Computed values

According to HSE06, Ni₂CuAl in I-4m2, no. 119 has a DOS near EF (about ±0.2 eV) of 0.307 states/eV per atom and a mean Fermi speed of 8.135 10⁵ m/s.
According to r²SCAN, the (010) surface of TaV5C6 in C2/m (4.4 Å film) has a DOS near EF (about ±0.2 eV) of 0.633 states/eV per atom.
At the r²SCAN level, the ordered Ti₂Ge₀.₅Si₀.₅ (101) surface in P4/mcc, no. 124 (5.8 Å thick film) shows a DOS near EF (about ±0.2 eV) of 0.858 states/eV per atom.
At the LDA level, the SnSi₈C (11-20) surface in R3m, no. 160 (7.5 Å thick film) shows a DOS near EF (about ±0.2 eV) of 0.260 states/eV per atom.
At the vdW-DF2 level, the (110) surface of RhPd8 in I4/mmm (17.4 Å film) shows a DOS near EF (about ±0.2 eV) of 2.180 states/eV per atom.
At the HSE06 level, Mo₃Ru₅ in P-6m2, no. 187 shows a DOS near EF (about ±0.2 eV) of 0.704 states/eV per atom.
According to HSE06, Ca₃Mg₂Al in P4/mmm, no. 123 has a DOS near EF (about ±0.2 eV) of 0.482 states/eV per atom.
At the PBEsol level, ordered In₀.₂Ga₀.₈P₀.₂Sb₀.₈ in R3m, no. 160 shows a DOS near EF (about ±0.2 eV) of 0.070 states/eV per atom, an arithmetic mean of the Voigt and Reuss shear moduli of 28.04 GPa, a Hill Young's modulus EH of 71.44 GPa, a second-order elastic constant C11 of 91.37 GPa, a second-order elastic constant C12 of 35.05 GPa and a second-order elastic constant C13 of 28.90 GPa.
At the WC level, Y₂IrNi in Fm-3m, no. 225 shows a DOS near EF (about ±0.2 eV) of 0.566 states/eV per atom and a mean Fermi speed of 5.844 10⁵ m/s.
At the PBEsol level, the BaPt₂Ga₂ (100) surface in P4/nmm, no. 129 (4.4 Å thick film) (remark: doubtful) shows a DOS near EF (about ±0.2 eV) of 0.394 states/eV per atom.
At the r²SCAN level, the Ti₃Ni (001) surface in Cmcm, no. 63 (6.1 Å thick film) shows a DOS near EF (about ±0.2 eV) of 1.526 states/eV per atom.
At the PBEsol level, the La₃ZnN (11-20) surface in R-3c, no. 167 (7.0 Å thick film) shows a DOS near EF (about ±0.2 eV) of 0.995 states/eV per atom.